According to PBEsol, a 2-atom Zn cluster on bare rutile TiO2(110) (unreacted with the surface) (remark: the same calculation in r2SCAN+rVV10 missed its lab check; depends on the slab's thickness) has a relative energy of the upright or heaped isomer with respect to the flat-lying isomer of 0.62 eV.
According to RPBE, Mn_5 on clean W-terminated WC(0001) (non-reacted adsorption configuration) (remark: the same calculation in r2SCAN+rVV10 missed its lab check) has a relative energy of the upright or heaped isomer with respect to the flat-lying isomer of 1.06 eV.